[r2SCAN+D3(BJ)] hexagonal SbSeBr [P6₃mc]: elastic constant C33 = 27.66 GPa, elastic constant C44 = 9.01 GPa, Poisson's ratio (Hill average) = 0.271
[SOGGA] cubic MgFeIr₂ [Fm3̄m]: volume = 13.6 Å³ per atom
[PBEsol] tetragonal Ba₅Se₄Te [I4/m]: energy of formation = -2.00 eV per atom
[r2SCAN] cubic Ta₃Zn [Pm3̄n]: volume = 17.1 Å³ per atom
[SevenNet-l3i5 (machine-learned potential)] rhombohedral LiNbO₃ [R3̄c], lattice fixed to that of LiUO₃: elastic constant C44 = 93.39 GPa, Poisson's ratio (Hill average) = 0.080, longitudinal speed of sound in a polycrystal = 6.487 km/s, transverse speed of sound in a polycrystal = 4.383 km/s, elastic Debye temperature = 603.1 K [lab value: unstrained LiNbO3 (R3c): longitudinal speed of sound = 6.57 km/s, Debye temperature = 583 K (4 to 10 K, calorimetric, niobium-rich crystal, heat capacity); unstrained LiNbO3 (trigonal, R3c): Poisson's ratio = 0.261 (single crystal, 298 K, Hill average of single-crystal constants, adiabatic, ultrasonic pulse), transverse speed of sound = 3.777 km/s (single crystal, 293 K, Hill average of single-crystal constants, adiabatic, resonance)]
[r2SCAN] N-Nb₂O₅ [C2/m], +2% (001) biaxial strain: energy relative to the unstrained cell = 13.94 meV/atom, mean in-plane stress, positive in tension = 7.578 GPa
[PBEsol] TiCoGa2 [Cmcm]: bulk modulus = 152 GPa
[PET-OMAD-S (machine-learned potential)] trigonal TiGeSi₂O₈ [P3]: volume = 17.9 Å³ per atom